DFT results

When Au1 Ba1 La1 Si3 [Amm2, No. 38] is calculated with PW91, the DOS near E_F (about ±0.4 eV) is 0.497 states/eV per atom.
We ran DFT-PBE on SnPbSi6C4Ge4 [Pm] and found that its DOS near E_F (about ±0.4 eV) is 0.285 states/eV per atom.
We ran r2SCAN+rVV10 on Pt1 S1 Se1 [P-3m1, No. 164] and found that its DOS near E_F (about ±0.4 eV) is 0.158 states/eV per atom.
We ran DFT-PBEsol on ordered In0.25Ga0.75P0.25Sb0.75 [R3m, No. 160] and found that its DOS near E_F (about ±0.4 eV) is 0.055 states/eV per atom.
When a neutral niobium-on-tantalum antisite in C4 Hf1 Nb1 Ta2 [C2/m, No. 12] (32-atom cell) is calculated with DFT-r2SCAN, the DOS near E_F (about ±0.4 eV) is 0.291 states/eV per atom.
When a 2D slab of ordered AlTa0.25Nb0.75Te4 is calculated with DFT-PBE, the DOS near E_F (about ±0.4 eV) is 0.403 states/eV per atom.
When 2H-gold is calculated with DFT-r2SCAN (remark: doubtful), the DOS near E_F (about ±0.4 eV) is 0.281 states/eV per atom.
We ran DFT-PBE on C1 N1 Ti2 [R-3m, No. 166] and found that its DOS near E_F (about ±0.4 eV) is 0.302 states/eV per atom.
We ran DFT-PBEsol on a neutral nitrogen vacancy defect in C1 N1 Nb2 [R-3m, No. 166] (28-atom cell) and found that its DOS near E_F (about ±0.4 eV) is 0.341 states/eV per atom.
When Cu substituting for Pt (6-fold site) in LaPt5 [P6/mmm] (10% Cu) is calculated with SCAN, the DOS near E_F (about ±0.4 eV) is 0.596 states/eV per atom.
When Bi substituting for Nb in Ta2NbN3 [P-62m] (1 in 6) is calculated with DFT-r2SCAN, the DOS near E_F (about ±0.4 eV) is 0.137 states/eV per atom.
We ran DFT (LDA) on zirconium-site hafnium (next to 2 Ni, 7 Si and 4 Zr) in Co1 Ni1 Si4 Zr2 [Pm, No. 6] (25% Hf) and found that its DOS near E_F (about ±0.4 eV) is 0.401 states/eV per atom.
We ran revPBE on boron-site zinc in As3 B1 In2 [P3m1, No. 156] (under +3% of biaxial strain in the (0001) plane (on the ordered crystal's own axes), 1 in 4) (remark: doubtful: the cells may differ in a second way, such as a distortion that only some of them made, so their differences needn't come from the stated change) and found that its DOS near E_F (about ±0.4 eV) is 0.185 states/eV per atom.
We ran DFT-PBEsol on a neutral Nb-on-Ta antisite (site 5 of 5) in Ta5NbN6 [Pm] (24-atom cell) and found that its DOS near E_F (about ±0.4 eV) is 0.116 states/eV per atom.
Measurements on FeBO3 (R-3c) find an ordered moment of 4.7 μB (for Fe, 77 K). When calcite-type iron borate is calculated with DFT (LDA) (remark: not the ground state), the DOS near E_F (about ±0.4 eV) is 0.750 states/eV per atom, the spin polarisation near the Fermi level is -39.04 % and the maximum spin magnetic moment on a single atom is 3.397 Bohr magnetons.
We ran DFT-PBE on Al1 As1 Ga1 N1 [R3m, No. 160] and found that its DOS near E_F (about ±0.4 eV) is 0.150 states/eV per atom.
When aluminum-site silicon in B2 ruthenium aluminide [Pm-3m, No. 221] (1 in 16) is calculated with DFT-r2SCAN, the DOS near E_F (about ±0.4 eV) is 0.668 states/eV per atom.
When Ru5Ni [Pmn21] is calculated with DFT-PBE, the DOS near E_F (about ±0.4 eV) is 1.064 states/eV per atom, the Hill shear modulus is 149.9 GPa, the aggregate Young's modulus Y (VRH) is 383.7 GPa, the isotropic Poisson ratio (VRH) is 0.280, the longitudinal acoustic velocity (polycrystalline average) is 6.480 km s⁻¹ and the transverse wave speed c_T in a polycrystalline solid is 3.585 km s⁻¹.
When titanium-site magnesium (site 3 of 3) in ordered Ti3Ga0.5Al0.5C [P4/mmm, No. 123] (16.7% Mg) is calculated with DFT-PBE, the DOS near E_F (about ±0.4 eV) is 0.676 states/eV per atom.
When Ti2CSn MAX phase [P63/mmc] (under +1.6% of biaxial strain in the (0001) plane (on the ordered crystal's own axes)) is calculated with optB88-vdW, the DOS near E_F (about ±0.4 eV) is 0.513 states/eV per atom.
When Sn3SiGe4 [P-43m] is calculated with DFT-PBE, the DOS near E_F (about ±0.4 eV) is 0.070 states/eV per atom, the Hill shear modulus is 33.16 GPa, the aggregate Young's modulus Y (VRH) is 81.62 GPa, the formation energy referenced to the F-43m phases of SiGe and SnGe is 32.11 meV atom⁻¹, the isotropic Poisson ratio (VRH) is 0.231 and the calculated Vickers hardness (empirical relation) is 5.007 GPa.
When ordered Ta0.5Nb0.5N [P-6, No. 174] is calculated with rev-vdW-DF2, the DOS near E_F (about ±0.4 eV) is 0.120 states/eV per atom.
When C15 HfW2 is calculated with DFT-PBE, the DOS near E_F (about ±0.4 eV) is 0.455 states/eV per atom.
We ran DFT-PBEsol on tungsten-site iron in a sheet of S2 Se2 V1 W1 (25% Fe) (remark: doubtful) and found that its DOS near E_F (about ±0.4 eV) is 0.323 states/eV per atom.